Relaxed structures from a DFT study of these cases:
- solid Cu3(C9H24N3Si2)2(hmds) (C9H24N3Si2 has SMILES CN(C)C(=N[Si](C)(C)C)[N-][Si](C)(C)C); molecular crystal
- gaseous Cu3(C9H24N3Si2)2(hmds) (C9H24N3Si2 has SMILES CN(C)C(=N[Si](C)(C)C)[N-][Si](C)(C)C)

They can include metastable forms, forms that only their symmetry keeps from distorting, and reference structures, such as a clean host or a free molecule. Many lattices were held, and may come from another functional.

The crystal (Cu3Si6C24H66N7), relaxed in rev-vdW-DF2 with the lattice free:
{"group": "C2/c", "cell": {"a": 16.131, "b": 18.516, "c": 13.902, "beta": 97.64}, "sites": [["C", "8f", 0.0195, 0.3266, 0.8832], ["C", "8f", 0.0484, 0.1667, 0.6346], ["C", "8f", 0.0758, 0.1707, 0.08], ["C", "8f", 0.108, 0.4646, 0.1505], ["C", "8f", 0.1155, 0.4666, 0.3721], ["C", "8f", 0.1251, 0.0627, 0.9968], ["C", "8f", 0.1372, 0.2822, 0.5379], ["C", "8f", 0.1572, 0.0048, 0.7251], ["C", "8f", 0.1626, 0.1836, 0.9456], ["C", "8f", 0.1683, 0.1178, 0.3665], ["C", "8f", 0.1837, 0.3365, 0.2702], ["C", "8f", 0.2305, 0.3703, 0.8038], ["Cu", "4e", 0, 0.1597, 0.25], ["Cu", "8f", 0.0065, 0.2897, 0.1574], ["H", "8f", 0.0074, 0.1444, 0.8388], ["H", "8f", 0.0261, 0.351, 0.6738], ["H", "8f", 0.0383, 0.3689, 0.9378], ["H", "8f", 0.0615, 0.4914, 0.6418], ["H", "8f", 0.0752, 0.3114, 0.8499], ["H", "8f", 0.0754, 0.1242, 0.5924], ["H", "8f", 0.0831, 0.4811, 0.8601], ["H", "8f", 0.0848, 0.0349, 0.0426], ["H", "8f", 0.0913, 0.0199, 0.7278], ["H", "8f", 0.0929, 0.4408, 0.4352], ["H", "8f", 0.095, 0.1785, 0.6983], ["H", "8f", 0.099, 0.4319, 0.0836], ["H", "8f", 0.1034, 0.0492, 0.92], ["H", "8f", 0.112, 0.0963, 0.3938], ["H", "8f", 0.1349, 0.1785, 0.8686], ["H", "8f", 0.1358, 0.3306, 0.4916], ["H", "8f", 0.1614, 0.2406, 0.967], ["H", "8f", 0.1699, 0.1765, 0.3796], ["H", "8f", 0.1705, 0.4896, 0.1557], ["H", "8f", 0.1717, 0.2965, 0.6093], ["H", "8f", 0.1734, 0.24, 0.5063], ["H", "8f", 0.1761, 0.0284, 0.6588], ["H", "8f", 0.1765, 0.3935, 0.7569], ["H", "8f", 0.1782, 0.3023, 0.2046], ["H", "8f", 0.1812, 0.3006, 0.333], ["H", "8f", 0.1827, 0.4782, 0.3918], ["H", "8f", 0.1899, 0.042, 0.014], ["H", "8f", 0.195, 0.0308, 0.7876], ["H", "8f", 0.2233, 0.384, 0.8794], ["H", "8f", 0.2238, 0.0938, 0.41], ["H", "8f", 0.2272, 0.311, 0.7963], ["H", "8f", 0.2287, 0.1659, 0.9504], ["H", "8f", 0.2459, 0.3624, 0.2789], ["N", "4e", 0, 0.3641, 0.25], ["N", "8f", 0.0276, 0.2289, 0.056], ["N", "8f", 0.0827, 0.1416, 0.1693], ["N", "8f", 0.1198, 0.1401, 0.0104], ["Si", "8f", 0.0301, 0.2497, 0.5567], ["Si", "8f", 0.0985, 0.4071, 0.2608], ["Si", "8f", 0.1682, 0.0965, 0.2341]]}

A free molecule (24 C, 3 Cu, 66 H, 7 N and 6 Si atoms), relaxed in rev-vdW-DF2:
106
pbc="F F F"
H -2.586 -2.219 5.035
H -1.011 -2.514 4.233
H -1.088 -1.547 5.734
H -2.492 1.377 3.948
H -1.741 0.939 5.515
H -3.328 0.257 5.063
H 0.779 5.47 -2.498
H -0.214 4.706 -1.223
H -0.92 5.044 -2.836
H 1.832 3.916 -4.275
H 1.118 2.272 -4.341
H 0.13 3.699 -4.771
H 0.39 0.511 5.573
H 1.976 1.241 5.245
H 1.546 -0.313 4.496
H 2.705 2.646 2.769
H 1.712 2.543 1.288
H 2.527 1.09 1.912
H -0.718 3.722 2.868
H 0.495 3.925 4.152
H -1.064 3.159 4.522
H -2.193 3.541 -3.759
H -3.7 2.636 -3.509
H -2.19 1.761 -3.848
H -4.411 1.19 -1.051
H -3.213 0.829 0.222
H -3.051 0.086 -1.386
H -2.671 3.894 0.543
H -4.035 4.032 -0.589
H -2.535 4.932 -0.899
H -4.31 -1.665 3.776
H -5.322 -2.305 2.465
H -4.558 -0.709 2.294
H -1.693 -4.689 2.083
H -3.436 -4.921 2.331
H -2.438 -4.259 3.642
H -3.687 -1.905 -0.473
H -4.298 -3.512 -0.002
H -2.609 -3.326 -0.529
H 3.073 4.444 -2.532
H 4.579 3.973 -1.718
H 3.065 4.064 -0.791
H 3.604 0.394 -4.006
H 4.93 1.562 -3.835
H 3.42 2.052 -4.63
H 3.99 1.224 0.168
H 5.316 1.223 -1.023
H 4.137 -0.109 -1.009
H 1.087 -5.245 -0.018
H 0.669 -4.342 1.457
H 2.279 -5.086 1.294
H 4.072 -2.522 -1.569
H 3.426 -4.165 -1.803
H 4.46 -3.811 -0.403
H 3.423 -2.461 2.089
H 1.878 -1.569 2.068
H 3.258 -0.984 1.106
H 2.563 -2.959 -3.656
H 1.868 -1.36 -4.01
H 1.234 -2.809 -4.83
H -0.867 -4.681 -1.656
H 0.708 -5.126 -2.358
H -0.658 -4.735 -3.424
H -1.483 -1.899 -4.041
H -0.937 -0.545 -3.015
H -2.025 -1.788 -2.348
C -1.261 -0.483 2.683
C 0.447 2.313 -1.863
N -1.723 -0.564 3.997
N 0.455 3.413 -2.721
N -0.568 0.604 2.303
N -0.633 2.096 -1.094
N -1.523 -1.494 1.832
N 1.52 1.5 -1.83
C -1.605 -1.774 4.782
C -2.341 0.561 4.665
C -0.008 4.718 -2.3
C 0.917 3.321 -4.09
C 1.147 0.672 4.792
C 1.998 2.008 2.209
C -0.278 3.243 3.759
C -2.615 2.628 -3.314
C -3.34 1.007 -0.859
C -2.936 3.979 -0.525
C -4.406 -1.73 2.683
C -2.589 -4.251 2.553
C -3.421 -2.843 0.038
C 3.495 3.778 -1.766
C 3.833 1.454 -3.806
C 4.251 0.979 -0.873
C 1.482 -4.557 0.744
C 3.663 -3.401 -1.045
C 2.731 -1.888 1.447
C 1.625 -2.426 -3.871
C -0.164 -4.463 -2.476
C -1.169 -1.623 -3.02
N 0.937 -2.106 -0.943
Si 0.507 1.597 3.279
Si -2.314 2.464 -1.46
Si -2.935 -2.544 1.829
Si 3.201 1.945 -2.097
Si 2.16 -2.959 0.006
Si 0.332 -2.643 -2.515
Cu -0.479 1.076 0.482
Cu -0.379 -1.645 0.349
Cu 1.219 -0.243 -1.194
